Calculated properties

Calculations on a Be-on-Mg substitution (BeMg) (site 1 of 2) in MgBiO3 [R3, #146] (1-in-8 replacement) with HISS yield a calculated widest gap near the Fermi level of 2.416 eV and a calculated gap between filled and empty levels of 2.416 eV.
With DFT-r2SCAN, we obtain for a Te-on-I substitution (TeI) in a sheet of InPbClI2 (8.33% Te substitution) a work function of 4.84 eV.
With DFT-r2SCAN, we obtain for Zr2TiPd3GeSi2 [Imm2, #44] (remark: doubtful) an electron effective mass of 0.83 electron masses.
With r2SCAN+SOC, we obtain for the Rb2ZrCl4Br2 (010) surface [C2/m, #12] (7.2 Å slab) an electron affinity of 3.58 eV.
With HSE03, we obtain for Y2Rh2Zn [Immm] a density of states within about 0.2 eV of the Fermi level of 0.440 states/eV per atom.
With DFT-r2SCAN, we obtain for Y2PdGe [P2_1/m, #11] a density of states within about 0.2 eV of the Fermi level of 0.259 states/eV per atom.
With DFT-r2SCAN, we obtain for the Mg2IrSi2 (100) surface [P4/mbm, #127] (15.5 Å slab) a mean distance to the nearest neighbour of 2.482 Å, a distance between the film's outermost nuclei of 14.36 Å and a shortest distance between two atoms of 2.305 Å.
Calculations on a P-on-N substitution (PN) in Ba2RhAgN [P4/mmm, #123] (1-in-6 replacement) with DFT-r2SCAN yield a lattice constant a of 5.842 Å, a lattice constant c of 3.887 Å, a mean distance from the doped site to its 2 nearest neighbours of 2.192 Å and a change in volume per atom of 4.774 %.
With SevenNet-l3i5 (machine-learned potential), we obtain for Y4InGaO [Pm] a volume of 26.0 Å³ per atom.
With DFT-PBEsol, we obtain for the HfZr3VN5 (110) surface [I4mm, #107] (9.0 Å slab) (remark: not the ground state) a magnetic moment of 0.01 μB per atom.
Calculations on a Sb-on-Te substitution (SbTe) (4-fold site) in Tl2Te3 [C2/m, #12] (1-in-18 replacement) with DFT (LDA) (remark: doubtful: it includes the strain energy of another functional's geometry) yield a substitution energy of -0.20 eV.
Calculations on the HfIrSn (110) surface [F-43m, #216] (8.9 Å slab) with r2SCAN+SOC yield a density of states within about 0.2 eV of the Fermi level of 0.822 states/eV per atom.